DFT results

CdZnC4N4S4 in I-4 by GGA-PBE => CBM effective mass 5.00 m_0
BaSrTi2O6 in No. 160, +1.5% biaxial strain in the (0001) plane, other dimensions held by rigid-ion Morse (force field) (remark: doubtful) => E_strained − E_unstrained 6.984 meV per atom, mean in-plane stress (negative in compression) 5.769 GPa
NbMoCo6 in No. 187, -0.75% uniaxial strain along [0001] by GGA-PBE (remark: doubtful) => net magnetic moment μ 0.3 Bohr magnetons per atom
Sc2AlGaSb4 in No. 123 by PET-MAD-S 1.6 (machine-learned potential) => V/N 25 Å³ per atom
BaPbZrHfO6 in Pmm2 by GGA-PBEsol => calculated minimum vertical band gap 3.736 eV
Hg2SSe in No. 156 by Stillinger-Weber (force field) => Hill shear modulus 21.29 GPa, Hill-averaged Young's modulus 57.06 GPa, elastic modulus C11 89.74 GPa, elastic modulus C12 46.85 GPa, elastic modulus C13 42.12 GPa, elastic modulus C33 93.52 GPa
L10 PtNi in P4/mmm by MEAM (force field) (remark: without LO-TO splitting) => ω_max(Γ) 240 cm-1
TiSnSSe3, 2D slab, -2% uniaxial strain along a shortest lattice vector by GGA-PBE => lowest optical-branch frequency at the BZ center (negative for an imaginary mode) 53.59 cm-1
Pt2AgCu5 in No. 65, +1.5% biaxial strain in the (010) plane, other dimensions held by GGA-PBE (remark: doubtful) => electronic DOS in a window of about ±0.2 eV centered on the Fermi energy 0.370 states/eV per atom
MgAg3 in No. 221, on the lattice of MgPd3 by PBEsol+SOC => electronic DOS in a window of about ±0.2 eV centered on the Fermi energy 0.270 states/eV per atom, average band velocity magnitude at E_F 12.28 10⁵ m/s
AlBCSe in No. 156 by rVV10 => E_form 0.3 eV per atom
TiPd3Al2 in No. 164 by PET-OMat-S (machine-learned potential) => B_0 148 GPa